First-principles data

- NiSb<sub>2</sub>F<sub>8</sub> [No. 15]: r²SCAN+U electron density-of-states effective mass 17 m_0, CB effective density of states at room temperature 1.7e+21 cm^-3, energy offset of the next same-spin conduction band 0.00 eV, hole mass 7.5 m_0, hole DOS mass m<sub>dh</sub> 8.1 m_0, VB effective density of states at room temperature 5.7e+20 cm^-3
- InZnRbBr<sub>4</sub> [No. 11]: r²SCAN+rVV10 electron density-of-states effective mass 0.77 m_0, CB effective density of states at room temperature 1.7e+19 cm^-3, gap to the next-higher conduction band 0.57 eV, hole mass 1.6 m_0, hole DOS mass m<sub>dh</sub> 2.5 m_0, VB effective density of states at room temperature 1e+20 cm^-3
- C<sub>4</sub>H<sub>24</sub>B<sub>2</sub>MgN<sub>4</sub> [No. 18]: r²SCAN+rVV10 electron density-of-states effective mass 1.1 m_0, CB effective density of states at room temperature 2.8e+19 cm^-3, gap to the next-higher conduction band 0.27 eV, hole mass 3.4 m_0, hole DOS mass m<sub>dh</sub> 3.4 m_0, VB effective density of states at room temperature 1.6e+20 cm^-3
- C<sub>16</sub>H<sub>8</sub>BrClF<sub>3</sub>NO [No. 2]: r²SCAN+rVV10 electron density-of-states effective mass 9.7 m_0, CB effective density of states at room temperature 7.6e+20 cm^-3, gap to the next-higher conduction band 0.00 eV, hole mass 3.8 m_0, hole DOS mass m<sub>dh</sub> 4.1 m_0, VB effective density of states at room temperature 2.1e+20 cm^-3
- K2Cu(C2O4)2·4H2O [P21/c]: r²SCAN+rVV10 electron density-of-states effective mass 22 m_0, CB effective density of states at room temperature 2.6e+21 cm^-3, energy offset of the next same-spin conduction band 0.00 eV, energy of the opposite-spin conduction band minimum above the CBM 1.10 eV, hole DOS mass m<sub>dh</sub> 18 m_0, VB effective density of states at room temperature 1.9e+21 cm^-3
- Rb3KRu2O8 [P-3m1, no. 164]: r²SCAN electron density-of-states effective mass 8.8 m_0, CB effective density of states at room temperature 6.6e+20 cm^-3, energy offset of the next same-spin conduction band 0.01 eV, hole mass 23 m_0, hole DOS mass m<sub>dh</sub> 16 m_0, VB effective density of states at room temperature 1.6e+21 cm^-3
- RbZnPO4 [P21]: r²SCAN electron density-of-states effective mass 0.48 m_0, CB effective density of states at room temperature 8.4e+18 cm^-3, gap to the next-higher conduction band 1.70 eV, hole mass 4.7 m_0, hole DOS mass m<sub>dh</sub> 7.4 m_0, VB effective density of states at room temperature 5.1e+20 cm^-3
- Cs4U2V2O13 [Pmmn]: r²SCAN electron density-of-states effective mass 23 m_0, CB effective density of states at room temperature 2.7e+21 cm^-3, gap to the next-higher conduction band 0.00 eV, hole mass 4.4 m_0, hole DOS mass m<sub>dh</sub> 4.0 m_0, VB effective density of states at room temperature 2e+20 cm^-3